First-principles data

Calculations on Heusler Ru2HfSn (space group Fm-3m, No. 225) with r²SCAN yield a density ρ of 12.66 g cm⁻³, an E_coh of 6.25 eV per atom and a total density of states (TDOS) at EF of 0.034 per eV per atom.
Calculations on Ag2ZnGeTe4 (space group I-4) with r²SCAN yield a density ρ of 5.87 g cm⁻³, an energy relative to competing phases of -11 meV/atom and an E_coh of 2.74 eV per atom.
With r²SCAN, we obtain for Na4ReO5 (space group P-1, No. 2) a density ρ of 5.13 g cm⁻³, an energy relative to competing phases of 36 meV/atom and an E_coh of 4.46 eV per atom.
With r2SCAN+rVV10, we obtain for Hg2SbI (space group I-42d, No. 122) a density ρ of 7.12 g cm⁻³, an energy relative to competing phases of 92 meV/atom and an E_coh of 1.51 eV per atom.
With r²SCAN, we obtain for ordered Sn0.75Ge0.25 (space group I-42d, No. 122) a density ρ of 5.56 g cm⁻³, an energy relative to competing phases of 24 meV/atom and a total density of states (TDOS) at EF of 0.01 per eV per atom.
Calculations on TlPb6NiSbSi6O21 (space group R-3) with r²SCAN yield a density ρ of 6.58 g cm⁻³, an energy relative to competing phases of 37 meV/atom and an E_coh of 5.30 eV per atom.
With r2SCAN+rVV10, we obtain for TaNb2Bi (space group P42/mmc, No. 131) a density ρ of 12.57 g cm⁻³, an E_coh of 6.05 eV per atom and a total density of states (TDOS) at EF of 0.31 per eV per atom.
With r²SCAN, we obtain for CaFeN (space group P4/mmm, No. 123) a density ρ of 3.89 g cm⁻³, an energy relative to competing phases of 55 meV/atom, an E_coh of 4.54 eV per atom and a total density of states (TDOS) at EF of 0.09 per eV per atom.